Calculated properties

Calculations on Nb_V (15-fold site) in Mn5Si3-type pentavanadium trisilicide (1 in 20) with r2SCAN+rVV10 (remark: doubtful: it includes the strain energy of another functional's geometry) yield a substitution energy of -0.27 eV. Calculations on In_Sc in tetragonal ScZrTe (P4/nmm, #129) (1 in 8) with r2SCAN meta-GGA yield a substitution energy of 2.59 eV.